Task: estimate the PBEsol+DMFT result for NiCuAsO [P4/nmm, tetragonal].
Answer: maximum long-time d-shell magnetic moment in the paramagnetic phase 0.458 μ_B, maximum short-time (τ = 0) d-shell moment 1.034 μ_B and quasiparticle mass renormalization 2.264

Q: What does sX-LDA give for YSiGe [P6₃/mmc, hexagonal]?
A: The theoretical E_gap is 0.00 eV.

Q: What does rVV10 give for C₆H₆Br₂N₂O [P-1, triclinic]?
A: The heat of formation is -0.28 eV atom⁻¹.

Task: estimate the SG4 result for WTaPd₄ [P4/mmm, tetragonal].
Answer: frequency of the lowest Γ-point optical mode (negative values denote imaginary frequencies) 64.89 cm⁻¹

Task: estimate the hybrid DFT (HSE06) result for GaAl₃BP₅ [R3m, rhombohedral] (under biaxial strain of -1% in the (10-10) plane).
Answer: theoretical direct band gap 1.796 eV

Q: What does WC give for Na₃TeF [Pm-3m, cubic] (under biaxial strain of +1.5% in the (001) plane)?
A: The theoretical direct band gap is 2.225 eV.

Q: What does HSE03 give for fluorite CaF₂ (under biaxial strain of +3% in the (110) plane)?
A: The effective mass of electrons is 0.55 m0.

Q: What does r²SCAN+D3(BJ) give for AgCN [R3m] (-1% biaxial strain in the (11-20) plane) (remark: doubtful: it relaxed to a cell whose proportions differ from the given one's by over 8%)?
A: The average volume per atom is 16.7 Å³ per atom.

Task: estimate the v2-sregTM result for TaWSi₄ [P4/nmm, tetragonal].
Answer: theoretical E_gap 0.00 eV

Task: estimate the SOGGA result for La₂IrO₅ [I4/m, tetragonal] (10 GPa).
Answer: density of states N(E) averaged over approximately E_F ± 0.4 eV 0.542 states/eV per atom

Task: estimate the DFT (LDA) result for NbPt₃ [Pmmn, orthorhombic] (under biaxial strain of +1% in the (100) plane).
Answer: density of states N(E) averaged over approximately E_F ± 0.2 eV 0.607 states/eV per atom

Q: What does r²SCAN+D4 give for Cd₃BiCl₃ [Pm, monoclinic]?
A: The heat of formation is -0.81 eV atom⁻¹.